Computed values

We ran LAK on r2SCAN geometries on an O atom (bonded to 2 In and 2 Ga at 1.86 to 2.37 Å) in amorphous In-Ga-Zn oxide (In:Ga:Zn = 3:2:1) (defect-free, quenched sample 8) (remark: such values missed their lab check; a learned potential made the glass; the sign means little, as η is near 1) and found that its nuclear quadrupole coupling constant C_Q of ¹⁷O is -2.97 MHz.
When CH2 adsorbed on Ir(111) precovered with 2.5 Me-amd per nm² (1.61 nm² cell, Me-amd: N,N'-dimethylacetamidinate) is calculated with r2SCAN+rVV10//rev-vdW-DF2 (remark: the same calculation in rev-vdW-DF2 missed its lab check on clean surfaces), the formation energy w.r.t. CH₄(g) + H₂(g) is 0.81 eV.
We ran r2SCAN+rVV10 on a Cl atom (in AlCl2; bonded to Al) of the adsorbed product of the step O-H* + AlCl3 → O-AlCl2* + HCl on hydroxylated β-Ga₂O₃(010) (5.8 terminal OH/nm², 5.8 bridging OH/nm²) (adsorbed at a surface density of 0.73 × 10¹⁴ per cm²) (remark: the product may have lower forms) and found that its d_Cl-Al is 2.20 Å and its height above the topmost non-hydrogen atom of the adsorbate-free surface is 2.1 Å.
When the ligand exchange [Sb(H₂PO₄)(OH)₂(H₂O)₂] + H₃PO₄ → [Sb(H₂PO₄)₂(OH)(H₂O)] + 2 H₂O in water (ligand, in any protonation state: phosphate) is calculated with ωB97M-V/C-PCM//B3LYP-D4 with no outer waters (remark: not checked against measurements, and ωB97M-V/SMD's mean absolute error on binding constants is 9.3 log units), the log K value for the reaction at 25 °C is 1.7.
When an O vacancy with added H near the interface of amorphous Al2O3 on monolayer WSe2 (1.7 Å into the amorphous Al2O3 from interface 1) is calculated with HISS (remark: one site in one model; not checked against measurements), the passivation reaction energy (negative = exothermic) with H₂ molecules as the reservoir, EF at mid-gap of monolayer WSe₂ is -0.50 eV.
We ran HSE06 on r2SCAN geometries on Ge interstitial at the Lomer dislocation in Ge [Fd3̄m] (Burgers vector 1/2⟨110⟩, line along ⟨110⟩, glide plane (001), core structure: 5/7 ring, one defect per 16.1 Å of line) (remark: the same calculation in r2SCAN missed its lab check in Si; an electronic state is unsure; the crystal between the cell's cores is strongly sheared) and found that its dislocation binding energy (positive = attractive), EF at 12% of the gap above the VBM, charge 0 at the core and +2 in the bulk is 1.66 eV and its Eb to the dislocation (q = 0, Eb > 0 attractive) is 2.15 eV.
When Ru substituting for Si at the coincidence interface of tetragonal MoSi2(110) with Ta-terminated WC-type TaN(0001) (one solute atom per 0.71 nm², matched at 4:9 surface cells, rotated by 0.1°, TaN strained by 2.8% and 2.5%) is calculated with r2SCAN (remark: this method missed its lab check; an idealized interface, with no sites tried inside the TaN; may not be fully relaxed; the host has moments that may be an artifact; the conductor would break within itself first), the Rice-Wang change in cleavage work per impurity atom (negative when embrittling), impurity left on the MoSi₂ side of the cleaved interface is -0.11 eV and the solute effect on work of separation, ΔW_sep per unit area, solute on the MoSi₂ cleavage surface is -0.02 J m⁻².
When ZrCl4 adsorbed on bare amorphous Al2O3 (coverage 0.90 per nm², intact) is calculated with r2SCAN+rVV10 (remark: not checked against measurements; one small patch, and a learned potential made the glass; at best metastable, as a reacted form is lower in r2SCAN+rVV10), the adsorption energy (negative if bound) is -3.10 eV.
When the elementary step cyclo[C(CH₃)(SiI₃)CHCHCHCH]* → MeCp* + SiI₃* on ScSi(010) with mixed Sc/Si termination (cell axes ordered c < a < b) is calculated with rev-vdW-DF2 (remark: this method missed its lab check; it probably has a faster way to split; only an estimate, as no saddle converged; a reactant or product has no intact minimum), the transition-state energy relative to the gas-phase reactant is -1.73 eV.
When a single Hf atom adsorbed at a close-packed step of Mo(110) is calculated with transition-state theory on RPBE with r2SCAN+rVV10's prefactor (remark: the same calculation in r2SCAN+rVV10 missed its lab check on barriers), the step-edge diffusion hop rate per path along the lower side of the step at 25 °C is 7300 s⁻¹, the step-edge diffusion hop rate per path along the lower side of the step at 100 °C is 350000 s⁻¹, the step-edge diffusion hop rate per path along the lower side of the step at 250 °C is 3e+07 s⁻¹ and the step-edge diffusion hop rate per path along the lower side of the step at 400 °C is 3.4e+08 s⁻¹.
When an O atom (bonded to 4 In; 3.96 Å from the defect) at an O vacancy (charge 0; the missing O was bonded to 4 In; nearest metals In at 1.7 Å, In at 2.0 Å, In at 2.3 Å, In at 2.7 Å and In at 3.4 Å) in amorphous In₂O₃ is calculated with r2SCAN (remark: not checked against measurements; a learned potential made the glass; with the core hole its sign may differ), the initial-state O 1s binding energy relative to the average for oxygen in the defect-free film is -0.25 eV and the initial-state O 1s core-level binding energy shift relative to the same atom in the defect-free structure is 0.01 eV.
When the reaction Hf(NH3)(Cp)* → Hf(NH2)(Cp)* + H* on Hf/N-terminated HfN(100) is calculated with optB88-vdW//rev-vdW-DF2 (remark: this method puts whole depositions too far uphill), the surface reaction energy ΔE, each adsorbate in its own cell is -2.05 eV.
We ran r2SCAN+rVV10 on isolated Pb atom on defective free-standing ML 1T-PtS₂ (one V_S, upper S sublayer) (remark: this method missed its lab check; may not be converged) and found that its ETS (through-sheet penetration, free atom = 0) is -0.80 eV, its energy of the penetration transition state referenced to bulk Pb is 2.30 eV and its energy of the penetration transition state referenced to the adatom on the pristine sheet is 0.82 eV.
When an O atom (bonded to 1 In and 3 Ga; 3.23 Å from the defect) at interstitial H (charge +1; as a hydroxyl; nearest metals In at 2.6 Å, Ga at 2.6 Å, Ga at 2.7 Å, In at 2.9 Å and In at 2.9 Å) in amorphous In-Ga oxide (In:Ga = 3:1) is calculated with HSE06 on r2SCAN geometries (remark: such values missed their lab check; a learned potential made the glass; the sign means little, as η is near 1), the nuclear quadrupole coupling constant C_Q of ¹⁷O is 2.19 MHz.
When an excess carbon atom in a-Ru₈₀P₂₀ (one simulation cell, highest-energy saddle on the lowest-barrier system-spanning path, near neighbours Ru 1.90, 1.91, 1.95, 2.37 Å, without ZPE) is calculated with PBEsol on rescaled r2SCAN geometries (remark: not checked against measurements; for H in metallic glasses such barriers are mostly above the measured ones; a learned potential made the glass), the Q_perm per atom, from diamond is 1.92 eV and the activation energy for diffusion is 1.50 eV.
When Ga at a Σ = 5 (001) twist boundary in fcc Cu (solute coverage of one atom per 0.64 nm²) is calculated with RPBE (remark: only its sign in r2SCAN was checked against measurements), the change in Griffith work of interfacial separation per solute atom (Rice-Wang, negative if embrittling), solute at the energetically preferred site on either fracture surface is -0.21 eV.
When an O atom (bonded to 2 In, 1 Ga and 1 Zn; to 2 In and 1 Ga without the defect; 3.89 Å from the defect) at interstitial H (charge -1; as a hydroxyl; nearest metals Ga at 2.3 Å, Zn at 2.4 Å, Zn at 2.7 Å, In at 2.8 Å and Ga at 2.8 Å) in amorphous In-Ga-Zn oxide (In:Ga:Zn = 1:3:2) is calculated with r2SCAN (remark: such values missed their lab check; a learned potential made the glass; metals trap two of the electrons, and in HSE06 such forms are almost never as stable as charge +1; includes a lasting rearrangement of the glass), the nuclear quadrupole coupling constant C_Q of ¹⁷O is 4.46 MHz and the asymmetry parameter η of the electric field gradient tensor is 0.55.
We ran rev-vdW-DF2 on an adlayer of atomic Cu on Al/Cu-terminated θ-CuAl2(101) (in-plane cell area 1.41 nm²) (remark: not checked against measurements; lies above a mixture of thinner and denser layers in rev-vdW-DF2) and found that its mean formation energy per adsorbate under Cu-rich conditions (μ_Cu of the bulk solid) at 2.1 nm⁻² is -0.06 eV.
When the reaction Hf(CH3O)(MeCp)2(CH3)* → Hf(CH3O)(MeCp)2* + CH3* on Si-terminated HfSi(210) (axes b < c < a) is calculated with RPBE//rev-vdW-DF2 (remark: the reactant is unbound in this method, so this means little), the activation barrier relative to the adsorbed reactant is 0.69 eV.
We ran PBEsol ΔSCF on HSE06 geometries on an O atom (bonded to 4 Hf at 2.05 to 2.37 Å; 2.3 Å from the defect's centre; 2.4 Å into the amorphous HfO2 from the interface) at interstitial H (charge -1; 3.5 Å into the amorphous HfO2 from the interface) in a stack of amorphous HfO₂ film on amorphous Al₂O₃ (remark: atoms' shifts narrowly missed their lab check; one small model of the interface; includes a wider rearrangement of the stack) and found that its O 1s binding energy shift relative to the average inside the defect-free amorphous HfO₂ is 0.17 eV, its initial-state contribution to the O 1s core-level shift relative to the mean line position inside defect-free amorphous HfO₂ is 0.19 eV and its final-state contribution to the O 1s core-level shift relative to the mean line inside defect-free amorphous HfO₂ is -0.02 eV.
When the nearest metal to an H on metal at an O vacancy holding one H (charge -1; with two electrons trapped on metals) in amorphous In-Ga-Zn oxide (In:Ga:Zn = 5:1:3) is calculated with r2SCAN ΔSCF (remark: not checked against measurements; a learned potential made the glass; without the cell's charged background, about 0.2 eV higher per unit of positive charge; most sites may ionize in a larger cell; most sites are probably less stable than at charge +1), the mean In 3d core-level binding-energy shift over 5 In sites (relative to the In mean in the defect-free film) is -0.16 eV, the minimum In 3d core-level shift (CLS) across 5 In sites, referenced to the mean In binding energy in the defect-free film is -0.44 eV, the highest In 3d core-level shift among 5 In sites, relative to the mean In 3d binding energy of the defect-free film is 0.06 eV, the mean Zn 2p core-level binding-energy shift over 10 Zn sites (relative to the Zn mean in the defect-free film) is -0.12 eV, the minimum Zn 2p core-level shift (CLS) across 10 Zn sites, referenced to the mean Zn binding energy in the defect-free film is -0.58 eV and the highest Zn 2p core-level shift among 10 Zn sites, relative to the mean Zn 2p binding energy of the defect-free film is 0.69 eV.
When the [Ga(CH₂N₅)(CH₃N₅)(OH)₂(H₂O)] species in an aqueous medium (trigonal bipyramidal, singlet, ligand bound by 2 ring N, protonated at ring N; ligand, in any protonation state: 5-aminotetrazolate) is calculated with B3LYP-D4/C-PCM with no outer waters, the O-H bond distance (most positive H) is 0.971 Å, the E_ZPE is 447.5 kJ/mol and the Ga coordination number is 5.
When a Ti atom (in ClTi; bonded to Cl, and to 4 W of the surface) of the adsorbed product of the step TiCl2* → TiCl* + Cl* (earlier: TiCl4 dissociates at its bond to Cl, then the fragment gives Cl to the face) on adsorbate-free W (110) facet (adsorbed at a surface density of 0.88 × 10¹⁴ per cm²) is calculated with r2SCAN ΔSCF on r2SCAN+rVV10 geometries (remark: its lab check passed, but had no case like this; its calibration, in a metal, may not carry over; the product may have lower forms; less sure for a transition metal in a compound), the binding energy of the Ti 2p3/2 photoemission line (zero at the Fermi level, calibrated using one measured line) is 453.88 eV.
We ran HSE06 on a defect pair of a Ta-on-Zr substitution and a Cl-on-O substitution (TaZr–ClO) in m-ZrO₂ (charge 0, spin 1, on the O site with 3 Zr at a mean 2.09 Å, about C1 symmetry, nucleus: O with 1 Ta at 2.10 Å and 3 Zr at 2.14 to 2.27 Å, 2.1 Å from the atom with the most spin) and found that its ¹⁷O Fermi contact term is 0.66 MHz, its electron–nuclear dipolar coupling constant T for ¹⁷O (A∥ = A_iso + 2T) is -3.24 MHz, its e²qQ/h for ¹⁷O is -1.05 MHz, its ηQ is 0.28, its Voronoi spin population of the atom is 0.092 electrons and its p-orbital spin population in the atom's PAW sphere is 0.022 electrons.
We ran HSE06 on a defect pair of a N interstitial and a Sc-on-Ga substitution (Nᵢ–Sc_Ga) in wurtzite GaN [P6₃mc] (charge 0, spin 1/2, about C1 symmetry, nucleus: N with 1 N at 1.34 Å, 2 Ga at 1.92 to 1.95 Å and 1 Sc at 2.16 Å, part of the defect, 1.34 Å from the atom with the most spin) and found that its ¹⁴N Fermi contact hyperfine constant is 4.91 MHz, its ¹⁴N anisotropic hyperfine constant b (A∥ = a + 2b) is 12.6 MHz, its CQ(¹⁴N) is -3.81 MHz, its ηQ is 0.45, its Voronoi spin population of the atom is 0.219 electrons and its PAW-sphere s spin population of the atom is 0.004 electrons.
When a P-on-Zn substitution (PZn) in ordered Mg₀.₅Zn₀.₅Se [P4̄m2] (alloy with an ordered atomic arrangement) is calculated with HSE06 (remark: the host's gap may be too narrow), the (+1/0) charge transition level above the VBM is 1.75 eV, the (+1/0) charge transition level below the CBM is 1.19 eV, the (0/-1) charge transition level above the VBM is 2.29 eV and the (0/-1) charge transition level below the CBM is 0.65 eV.
We ran r2SCAN ΔSCF on HSE06 geometries on a C atom (bonded to 1 C at 1.68 Å and 4 Si at 1.79 to 1.92 Å; 2.0 Å from the defect's centre; 1.5 Å into the 4H-SiC from the interface at the Si face (0001) of 4H-SiC) at a C dangling bond (backed by three Si, a C adatom over a second-layer C) with added H (charge +2; 0.5 Å into the amorphous SiO2 from the interface at the Si face (0001) of 4H-SiC) in a stack of SiO₂/4H-SiC (polar faces, model 2) (remark: atoms' shifts narrowly missed their lab check; one small model of the interface; the defect has rebonded away from its first site) and found that its ΔEB(C 1s) relative to the same atom in the defect-free system is 3.42 eV.
We ran PBEsol on the band of the bend of CH bonded to two C and Hf (mixed with the C-C stretch of CH bonded to two C and Hf; the 2nd highest in wavenumber of 7 such; 2 modes per cell) at the reacting site after the step O-H* + Hf(MeCp)2Me(OMe) → O-Hf(MeCp)Me(OMe)* + MeCpH on hydroxylated α-cristobalite SiO₂(101) (single silanols, 4.9 OH/nm²) (in-plane cell area of 1.6 nm²) (remark: not checked against measurements; the product may have lower forms) and found that its absolute IR intensity A per cell (E-field perpendicular to the surface) is 0.1 km/mol.
We ran optB86b-vdW on r2SCAN geometries on Ge migration by the interstitial mechanism in NbN [P-6m2] (remark: not checked against measurements) and found that its migration barrier within the (001) plane is 2.41 eV, its upper bound on the migration barrier for three-dimensional diffusion is 3.72 eV, its dissolution energy of Ge at the rate-limiting saddle point (reference: bulk germanium) is 11.80 eV, its true interstitial energy above the ground-state configuration on a host lattice site is 1.74 eV and its activation energy for migration as a true interstitial, with no stop on a host atom's site is 1.81 eV.
We ran HSE06 on r2SCAN geometries on an H atom (neighbours Ga at 1.59 Å (which has 4 O); nearest O at 2.53 and 2.57 Å) at an O vacancy with one H 2.3 Å away (charge 0; as H on metal; the missing O was bonded to 3 Ga; the metals nearest to the vacant site are Ga at 1.6 Å, Ga at 1.7 Å, Ga at 1.9 Å, Zn at 3.2 Å and Ga at 3.3 Å) in a-Ga-Zn-O (cation ratio Ga:Zn = 5:1) (remark: a learned potential made the glass; this form is never the stable one in HSE06) and found that its integrated s spin density within the atom's PAW sphere is 0.003 electrons.
We ran r2SCAN+rVV10 on the etch step *Ta + *F → TaF(g) (the Ta is an adatom, and takes F from the terrace) on Ta(110) with a terrace F density of 0.8 per nm² (surface area of 1.23 nm² per cell) (remark: its electronic state is in doubt) and found that its ZPVE correction to the reaction energy to the isolated products is -0.04 eV.
When magnesium- and hafnium-codoped wurtzite AlN, with 8.33% and 8.33% of cation sites occupied, respectively ((0001) thin film, in-plane biaxial strain +1%, one Al₄₀Mg₄Hf₄N₄₈ quasirandom supercell, homogeneous ferroelectric switching along the path through the planar h-BN-like configuration) is calculated with HSE06 on r2SCAN+rVV10 geometries, the calculated band-gap energy (at the transition state) is 3.08 eV.